{"formula": "Si at the Σ9 symmetric tilt GB in fcc Rh with boundary plane (114) and tilt axis [1-10]", "case": "substitutional at Rh site, 0.82 solute atoms/nm²", "xc": "r2SCAN", "shortest silicon-rhodium distance [Å]": 2.49, "silicon solute charge by Bader partitioning [e]": 0.81, "expansion normal to the boundary relative to the clean boundary [Å]": -0.01}